First-principles data

- cubic CdBe₃₁Te₃₂ in P4̄3m: r2SCAN enthalpy of formation -0.46 eV atom⁻¹
- Y2Ni4Al3 in Cmce: r2SCAN spin polarization of the current (negative for minority spin) 0.00 %, min. plasma freq. over all directions 2.94 eV, plasma frequency maximized over polarization directions 3.65 eV, ρ_0λ 16.6 10⁻¹⁶ Ω m², best-axis ρλ product 14.0 10⁻¹⁶ Ω m², product of bulk resistivity and mean free path along the least favourable axis 20.0 10⁻¹⁶ Ω m²